{"compound": "La3Ir2Ga4", "space_group": "C2/m", "method": "DFT-r2SCAN", "bare Drude plasma energy [eV]": 2.65, "lowest principal unscreened plasma frequency [eV]": 2.25, "lowest plasmon excitation energy [eV]": 13.16, "−ε1/ε2 at 633 nm": 0.03, "αs (opaque sample) [%]": 45, "daylight transmission at 10 nm thickness [%]": 27}